First-principles data

[r2SCAN meta-GGA] Sc2TcNi (P4/mmm): B_0 = 123 GPa
[DFT (PBEsol)] hexagonal N2TiW (P6_3/mmc): net spin moment = 0.0 μ_B/atom
[r2SCAN meta-GGA] cubic Cr5CuS8 (F-43m): net spin moment = 1.1 μ_B/atom
[r2SCAN meta-GGA] cubic Bi3Co3O11(1 1 0) surface (Pn-3): surface energy per unit area = 1.0 J/m2